First-principles data

ordered SbSeI<sub>0.5</sub>Cl<sub>0.5</sub> (C2/m, #12); vdW-DF-cx (remark: doubtful: it includes the strain energy of another functional's geometry); ΔE<sub>mix</sub> vs. R-3m SbSeCl and R-3m SbSeI: 0.579 meV/atom